{"formula": "InAg2SnBi", "sg": "C2/m", "xc": "r2SCAN+SOC", "calculated band gap E_g [eV]": 0.00}